{"compound": "monoclinic ZrRhMnO₅", "space_group": "Cc", "method": "r²SCAN+U", "calculated density [g/cm3]": 6.00, "decomposition energy ΔEd (compound minus competing phases) [meV/atom]": 85}